Simulation summary

[MACE-MPA-0 (machine-learned potential)] MnCoNi2 (space group Pmmm), +1.5% biaxial strain in the (001) plane: E_strained − E_unstrained = 6.133 meV per atom, mean in-plane normal stress in the tension-positive convention = 5.645 GPa
[MACE-MPA-0 (machine-learned potential)] Ga1 Ge3 Mn4 (space group R3, no. 146), under biaxial strain of +3.6% in the (101̄0) plane, other dimensions fixed: E_strained − E_unstrained = 26.03 meV per atom, mean in-plane normal stress in the tension-positive convention = 7.683 GPa
[SevenNet-0 (machine-learned potential)] Ge1 O2 (space group C2/m, no. 12), ε = +1% along [001], all other strain components zero: E_strained − E_unstrained = 0.244 meV per atom, uniaxial normal stress (compression negative) = 0.358 GPa
[PET-OMat-S (machine-learned potential)] Co1 Cu2 Ni3 (space group P3m1, no. 156), -1.2% axial strain in the [112̄0] direction: E_strained − E_unstrained = 1.221 meV per atom, uniaxial normal stress (compression negative) = -2.985 GPa
[PBEsol] fct CoPt, (001)-plane biaxial strain: -2.25% (remark: doubtful): E_strained − E_unstrained = 18.20 meV per atom
[rVV10] C₁₀H₁₀O₂S₂ (space group C2/c, no. 15), (010)-plane biaxial strain: -0.75%: E_strained − E_unstrained = 0.131 meV per atom, mean in-plane normal stress in the tension-positive convention = -0.281 GPa
[MACE-MPA-0 (machine-learned potential)] Co1 Ge2 (space group Cmce, no. 64), (100)-plane biaxial strain: +4.5%: E_strained − E_unstrained = 37.73 meV per atom, mean in-plane normal stress in the tension-positive convention = 8.358 GPa
[MACE-MPA-0 (machine-learned potential)] Co6 Si6 Zr1 (space group P6/mmm, no. 191), [11̄00]–[0001] shear strain: +2.25%: E_strained − E_unstrained = 1.723 meV per atom, shear stress τ = 2.039 GPa
[GAM] AuBe5-type UNi₅, under biaxial strain of +3% in the (001) plane, other dimensions fixed: E_strained − E_unstrained = 20.53 meV per atom, mean in-plane normal stress in the tension-positive convention = 8.584 GPa
[PET-MAD-S 1.6 (machine-learned potential)] Pd4CuIn5 (space group P3m1), -1% biaxial strain in the (0001) plane: E_strained − E_unstrained = 0.822 meV per atom, mean in-plane normal stress in the tension-positive convention = -0.719 GPa
[r2SCAN] Cd2 Pb4 Se1 Te5 (space group C2/m, no. 12), under biaxial strain of -3% in the (001) plane, other dimensions fixed: E_strained − E_unstrained = 19.14 meV per atom, mean in-plane normal stress in the tension-positive convention = -3.434 GPa
[PET-OMAD-S+D3(BJ) (machine-learned potential)] GaAl5P4As2 (space group Cm), +2% biaxial strain in the (001) plane: E_strained − E_unstrained = 6.901 meV per atom, mean in-plane normal stress in the tension-positive convention = 2.637 GPa
[PET-MAD-S 1.6 (machine-learned potential)] In6 O12 W1 (space group R3̄, no. 148), (112̄0)-plane biaxial strain: -0.75%: E_strained − E_unstrained = 1.176 meV per atom, mean in-plane normal stress in the tension-positive convention = -2.005 GPa
[PET-OMat-S (machine-learned potential)] Al1 As7 Ga6 In1 Sb1 (space group Cm, no. 8), -0.5% axial strain in the [001] direction: E_strained − E_unstrained = 0.165 meV per atom, uniaxial normal stress (compression negative) = -0.433 GPa
[PBEsol] MgLa2GeO6 (space group R-3), -3% biaxial strain in the (0001) plane, other dimensions held (remark: doubtful: two programs disagree under PBEsol): E_strained − E_unstrained = 28.98 meV per atom
[PET-MAD-S 1.6 (machine-learned potential)] CaLaIr4As4 (space group P4/mmm), +4.5% biaxial strain in the (001) plane: E_strained − E_unstrained = 40.18 meV per atom, mean in-plane normal stress in the tension-positive convention = 6.582 GPa
[r2SCAN] ordered Ge₁.₅Si₁.₅N₄ (space group R3, no. 146), +3% axial strain in the [0001] direction: E_strained − E_unstrained = 12.80 meV per atom, uniaxial normal stress (compression negative) = 13.13 GPa
[PBEsol] In3Ga2Sb5 (space group I-4m2), +3% shear strain between [110] and [001]: E_strained − E_unstrained = 2.700 meV per atom, shear stress τ = 0.902 GPa
[EAM (force field)] dhcp Al, (0001)-plane biaxial strain: +0.75%: E_strained − E_unstrained = 0.684 meV per atom, mean in-plane normal stress in the tension-positive convention = 0.873 GPa
[MACE-MPA-0 (machine-learned potential)] Al1 Co2 Si2 (space group P3̄m1, no. 164), (0001)-plane biaxial strain: -1%: E_strained − E_unstrained = 2.658 meV per atom, mean in-plane normal stress in the tension-positive convention = -3.465 GPa
[PET-OMat-S (machine-learned potential)] Au1 P1 Te1 (space group Cm, no. 8), -1.2% axial strain in the [010] direction (remark: doubtful: it relaxed to a cell whose proportions differ from the given one's by over 8%): E_strained − E_unstrained = 0.889 meV per atom, uniaxial normal stress (compression negative) = -1.047 GPa
[MACE-MPA-0 (machine-learned potential)] Br6 Mg1 V1 (space group R3̄, no. 148), (0001)-plane biaxial strain: -3%: E_strained − E_unstrained = 5.525 meV per atom, mean in-plane normal stress in the tension-positive convention = -1.177 GPa
[PET-MAD-S 1.6 (machine-learned potential)] Br3 Cs1 Pb1 (space group P4/mbm, no. 127), ε = -3% along [001], all other strain components zero: E_strained − E_unstrained = 6.194 meV per atom, uniaxial normal stress (compression negative) = -1.679 GPa
[HSE12] Ag1 Cu2 In5 (space group Cm, no. 8), (001)-plane biaxial strain: -0.8%: E_strained − E_unstrained = 0.874 meV per atom, mean in-plane normal stress in the tension-positive convention = -0.846 GPa
[r2SCAN+D3(BJ)] C₆H₁₈AlCl₃N₂ (space group Pnma, no. 62), +1% axial strain in the [100] direction: E_strained − E_unstrained = 0.023 meV per atom, uniaxial normal stress (compression negative) = 0.052 GPa
[MACE-MPA-0 (machine-learned potential)] ThZrTiO6 (space group Cm), +0.8% uniaxial strain along [100]: E_strained − E_unstrained = 0.374 meV per atom, uniaxial normal stress (compression negative) = 1.080 GPa
[r2SCAN] O2 Si1 (space group P6₂22, no. 180), +1.2% axial strain in the [0001] direction: E_strained − E_unstrained = 0.656 meV per atom, uniaxial normal stress (compression negative) = 1.309 GPa
[AM05] Na3GaI4 (space group I4/mmm), +3% uniaxial strain along [110], other dimensions held: E_strained − E_unstrained = 2.473 meV per atom, uniaxial normal stress (compression negative) = 0.728 GPa
[SOGGA] Ag2 Cd1 Ge1 Se3 Te1 (space group Cm, no. 8), -0.5% axial strain in the [100] direction: E_strained − E_unstrained = 0.095 meV per atom, uniaxial normal stress (compression negative) = -0.221 GPa
[PET-MAD-S 1.6 (machine-learned potential)] Cu1 Ru3 Y2 (space group R3̄m, no. 166), (0001)-plane biaxial strain: +3.6%: E_strained − E_unstrained = 33.81 meV per atom, mean in-plane normal stress in the tension-positive convention = 8.156 GPa
[PBEsol] Sc2FeCo3 (space group R-3m), -0.8% biaxial strain in the (0001) plane: E_strained − E_unstrained = 1.139 meV per atom, mean in-plane normal stress in the tension-positive convention = -1.989 GPa
[PBEsol+D3(BJ)] Cu2ZnGeS2Te2 (space group C2), +2.4% biaxial strain in the (001) plane, other dimensions held: E_strained − E_unstrained = 13.05 meV per atom, mean in-plane normal stress in the tension-positive convention = 3.693 GPa